Simulation summary

amorphous In-Zn mixed oxide with a molar In-to-Zn ratio of 2:1, O atom (neighbours Zn at 1.92 Å (which has 4 O), Zn at 2.02 Å (5 O), In at 2.15 Å (5 O), In at 2.23 Å (6 O)), defect-free quenched configuration #7, spectral broadening 1 eV, measured ZnO peak used as the energy calibration standard
functional: r²SCAN with half a core hole
remark: such values missed their lab check; a learned potential made the glass
O K-edge XAS peak position (5th of 6 peaks): 543.8 eV
O K-edge XAS peak position (6th of 6 peaks): 547.4 eV

luzonite-type Ga3AlAs4, substitutional K on the Ga site (K_Ga), ordered alloy, at the chemical-potential limit that minimizes the defect formation energy, μ_K = -1.08 eV and μ_Ga = -0.71 eV referenced to the elements
functional: r²SCAN with HSE06 band edges
remark: not converged with the cell's size; not checked against measurements
defect formation energy ΔH_D,q (q = +3, E_F = E_V): 4.55 eV
defect formation energy ΔH_D,q (q = +2, E_F = E_V): 3.90 eV
defect formation energy ΔH_D,q (q = +1, E_F = E_V): 3.58 eV
defect formation energy ΔH_D,q (q = 0, E_F = E_V): 3.76 eV
defect formation energy ΔH_D,q (q = -1, E_F = E_V): 4.34 eV
defect formation energy ΔH_D,q (q = -2, E_F = E_V): 5.21 eV

amorphous In-Ga-Zn oxide (In:Ga:Zn = 3:1:2), O atom (bonded to 1 In, 1 Ga and 1 Zn; to 2 In, 1 Ga and 1 Zn without the defect; 3.43 Å from the defect) at an O vacancy with one H 4.4 Å away (charge -1; as H on metal; the missing O was bonded to 3 In; the metals nearest to the vacant site are In at 1.5 Å, In at 2.2 Å, Ga at 2.5 Å, In at 2.7 Å and In at 3.5 Å)
functional: LAK on r²SCAN geometries
remark: such values missed their lab check; a learned potential made the glass; it may ionize in a larger cell; metals trap two of the electrons, and in HSE06 such forms are almost never as stable as charge +1; includes a lasting rearrangement of the glass
electric quadrupole coupling constant C_Q of the O-17 nucleus: 5.08 MHz

interstitial O near the interface of Hf0.5Zr0.5O2/SiO2 on Si(001), 0.1 Å into the amorphous Hf0.5Zr0.5O2 from interface 2, the first interface of SiO2 with Hf0.5Zr0.5O2, bonded to 1 Si + 2 Zr at charge 0, bonded to 1 Si + 2 Zr at charge -2
functional: TASK
remark: one site in one model; one charge is only metastable; the defect moves or rebonds away from this site; its depth differs with its charge; the same calculation in HSE06 missed its lab check
thermodynamic transition level ε(0/-2) relative to the Si valence band maximum: -2.24 eV

w-AlN, complex formed by substitutional S on the N site and substitutional O on the N site (S_N–O_N), charge +1, spin 1/2, about C1 symmetry, nucleus: Al with 4 N at 1.87 to 1.89 Å, 5.01 Å from the atom with the most spin
functional: HSE06
remark: this charge is never the stable one
²⁷Al C_Q: 1.58 MHz
EFG asymmetry parameter η: 0.87
Voronoi spin population of the atom: 0.011 electrons
s-orbital spin population in the atom's PAW sphere: 0.003 electrons
local p-channel spin population (PAW-sphere projection): 0.004 electrons
d-orbital spin population in the atom's PAW sphere: 0.001 electrons

the reaction HfCp2* + H* → Hf(Cp)* + CpH* on Si-terminated HfSi(210) (axes b < c < a)
functional: RPBE//rev-vdW-DF2
remark: the saddle is only one stage's, and another may be higher; a lower path, on which other bonds change too, may exist; DFT didn't follow the whole path
activation barrier from reactants adsorbed at infinite separation: 1.28 eV

amorphous-phase Ga2O3, Ga atom (bonded to 5 O; 3.32 Å from the defect) at an O vacancy with one H 2.5 Å away (charge -1; as H on metal; the missing O was bonded to 3 Ga; the metals nearest to the vacant site are Ga at 1.1 Å, Ga at 1.6 Å, Ga at 2.5 Å, Ga at 3.1 Å and Ga at 3.4 Å)
functional: HSE06 on r²SCAN geometries
remark: such values missed their lab check; a learned potential made the glass; metals trap two of the electrons
C_Q (e²qQ/h) of ⁷¹Ga: -15.4 MHz

amorphous SiO2 surface carrying 4.1 × 10¹⁴ OH/cm², band of the torsion of OH bonded to Si (one mode per cell) at the reacting site after the step O-H* + HfCl4 → O-HfCl3* + HCl, 1.5 nm² supercell
functional: PBEsol
remark: not checked against measurements; one small patch, and a learned potential made the glass; the product may have lower forms; less sure, as it couples to atoms that were held; rough, from few k-points
sum of the two in-plane components of the infrared intensity per cell: 130 km/mol